Calculated properties

According to hybrid DFT (HSE06), β-tungsten monoboride (space group No. 63) (-1.2% uniaxial strain along [010]) has a DOS near E$_{F}$ (about ±0.2 eV) of 0.313 states/eV per atom, a ⟨v$_{F}$⟩ of 7.758 10⁵ m/s, an E$_{strain}$ of 1.902 meV atom⁻¹ and a uniaxial stress (tension positive) of -5.419 GPa. At the DFT-PBEsol level, Li$_{2}$CuRh$_{3}$S$_{6}$ (lithium copper rhodium sulfide) (space group No. 148) shows a cell volume per atom of 15 Å³ per atom.